DFT results

According to transition-state theory on r²SCAN+rVV10 (no better than guessing on published processes), the initial uptake of MoCl5 with no inhibitor on bare Mo(110) versus α-cristobalite SiO2(101) with 4.9 OCH3 per nm² (precursor at 10 Pa) (remark: this method missed its lab check on sticking probabilities; first steps on ideal surfaces, not a film's selectivity; the limits are for a further step that takes 1 s or no time; this approach missed its lab check on selectivity; uptake on Mo(110) may be too high; uptake on methoxylated cristobalite may be too low) has a lower limit of log10 of the uptake rate on Mo(110) over that on methoxylated cristobalite (250 °C) of 11.1, a lower limit of log10 of the uptake rate on Mo(110) over that on methoxylated cristobalite (400 °C) of 10.0, a lower limit of log10 of the uptake rate on Mo(110) over that on methoxylated cristobalite (550 °C) of 9.2, a upper limit of log10 of the uptake rate on Mo(110) over that on methoxylated cristobalite (250 °C) of 29.3, a upper limit of log10 of the uptake rate on Mo(110) over that on methoxylated cristobalite (400 °C) of 27.1 and a upper limit of log10 of the uptake rate on Mo(110) over that on methoxylated cristobalite (550 °C) of 25.6.